First-principles data

ωB97M-V/SMD//B3LYP-D4 run on oxidation in aqueous solution of the Si-Si bond in SiF-Si at a corner atom of a ten-silicon-atom cage capped with H, mimicking a (111) face, by H2O2 together with HF, 3 further explicit waters, etchant at 1 mol/L, its parts already together, multistep oxidation (remark: this method missed its lab check; a structure keeps a stray imaginary mode) finished: electronic energy of the adduct intermediate relative to the separated reactants = 23.5 kJ/mol